Computed values

| Formula | Space group | Method | Remark | Result |
|---|---|---|---|---|
| Sm2B4O9 | P-1 | r2SCAN | - | electron density of states mass 6.0 m_e; effective density of conduction states at 300 K 3.7e+20 per cm³; distance to the next conduction band 0.26 eV; hole mass 7.2 m_e; hole density of states mass 8.5 m_e; effective density of valence states at 300 K 6.2e+20 per cm³ |
| TlRa2LaCu2O7 | Pmm2 | HSE06 | - | theoretical least direct gap 2.27 eV; theoretical band gap with spin-orbit coupling 2.25 eV |
| NdZnPO | R-3m | GW (G₀W₀@r2SCAN) | 4f levels left out | theoretical least direct gap 2.17 eV; quasiparticle weight at valence top 0.78; quasiparticle weight at conduction bottom 0.80 |
| Ta3AsTe3 | P6_3/m | r2SCAN | - | electrons per atom (filled shells, Ta 5d) 4.2; band centre from the Fermi level (filled shells, Ta 5d) -2.84 eV; electrons per atom (filled shells, As 4s) 1.5; band centre from the Fermi level (filled shells, As 4s) -12.14 eV; electrons per atom (filled shells, As 4p) 3.7; band centre from the Fermi level (filled shells, As 4p) -4.28 eV |
| C14H20N2O2 | P2_1/c | r2SCAN+rVV10 | - | quadrupole coupling size (N) 5.34 MHz; highest NQR line (N) 4.07 MHz |
| Rb3MnO3 | P2_1/c | r2SCAN+U | - | gap slope with pressure 83.5 meV/GPa; theoretical gap slope with log volume -3.19 eV; theoretical least direct gap slope with log volume -3.19 eV; log moment slope with log volume 0.11; hydrostatic bulk modulus 38.2 GPa |
| V6PtSn | Pm-3 | r2SCAN | - | interband ε2 (3 eV) 18; interband ε2 (5 eV) 9.6 |
| Ag3ZrTe4 | P-43m | r2SCAN+rVV10 | - | unscreened plasma energy of free electrons 2.15 eV; lowest plasmon 4.94 eV; width of clear window above plasmon 0.00 eV; sunlight absorbed by an opaque piece 74 %; daylight through a 10 nm film 76 %; mean interband ε2 from 800 to 2500 nm 4.1 |